{"formula": "surface reaction Mo(CO)₂_ads → Mo(CO)_ads + CO_ads on Mo(321) with a N precoverage of 10.8 × 10¹⁴ atoms/cm²", "case": "1.11 nm² cell", "xc": "optB88-vdW//rev-vdW-DF2", "remark": "the same calculation in rev-vdW-DF2 missed its lab check on clean surfaces' barriers; the surface itself rearranges; the layer rearranges into a lower form than its reference; the layer has a lower arrangement that the search missed; the layer rearranges into a higher form than its reference, and a lower one may exist; the search may have missed a lower arrangement of the layer; only an estimate, as no saddle converged", "reverse Ea relative to isolated adsorbed products [eV]": 1.25}